Computed values

| formula | case | method | remark | nearest-neighbor S-Cu distance (shortest) [Å] | Bader charge of the S solute [e] | solute-induced expansion normal to the boundary (relative to the clean boundary) [Å] |
|---|---|---|---|---|---|---|
| S at the Σ3(111)[1-10] symmetric tilt CTB of fcc Cu | replacing Cu, 6.02 solute atoms per nm² | r2SCAN | the solute's site lies off the boundary plane | 2.53 | -0.72 | 0.16 |